Compound	Space group	System	Functional	Result
AcCsS₂	R3̄m, No. 166	point defect Cl_S, substitution level 1/14	r2SCAN	lattice constant a 4.474 Å; cell parameter along the c axis 24.30 Å; doped-site bond distance d_avg, averaged over the 3 nearest neighbours 3.186 Å; ΔV_atom/V_atom -0.507 %
BiNiY	I4̄m2, No. 119	point defect Pb_Bi, +2% biaxial strain in the (001) plane, 1/8 doping	PBEsol	lattice constant a 4.609 Å; cell parameter along the c axis 6.332 Å; doped-site bond distance d_avg, averaged over the 4 nearest neighbours 2.803 Å; ΔV_atom/V_atom -0.013 %
chalcopyrite copper aluminium diselenide	-	point defect Sb_Al, substitution level 1/8	r2SCAN	lattice constant a 5.634 Å; cell parameter along the c axis 11.22 Å; doped-site bond distance d_avg, averaged over the 4 nearest neighbours 2.742 Å; ΔV_atom/V_atom 2.961 %
AsIn₂Sb	Cm, No. 8	-	r2SCAN	lattice constant a 7.758 Å; b-axis lattice constant 4.479 Å; cell parameter along the c axis 29.41 Å
CaMgY₂	-	slab cut parallel to the (110) plane, around 8 Å in thickness, indices relative to the ordered structure's axes	PBEsol	lattice constant a 5.282 Å; b-axis lattice constant 8.885 Å; ⟨dNN⟩ 3.269 Å; z_max − z_min of the atomic positions 5.543 Å
LiSnAs	R-3m	Ge substituting for As, 25% Ge	r2SCAN	lattice constant a 4.181 Å; cell parameter along the c axis 26.29 Å; doped-site bond distance d_avg, averaged over the 7 nearest neighbours 2.669 Å; ΔV_atom/V_atom -0.518 %
Ge₂O₈SiSn	P2/m, No. 10	point defect In_Ge, substitution level 1/8	r2SCAN	lattice constant a 4.447 Å; b-axis lattice constant 2.939 Å; cell parameter along the c axis 9.015 Å; doped-site bond distance d_avg, averaged over the 6 nearest neighbours 2.092 Å; ΔV_atom/V_atom 2.520 %
LiNbO3-type zinc metatitanate	-	point defect In_Zn, substitution level 1/8	r2SCAN	lattice constant a 5.113 Å; cell parameter along the c axis 13.79 Å; doped-site bond distance d_avg, averaged over the 6 nearest neighbours 2.168 Å; ΔV_atom/V_atom 1.421 %